At the DFT-r2SCAN level, a FeGaMn₄(112̄) slab (C2/m) shows an E_surf of 1.72 J m⁻².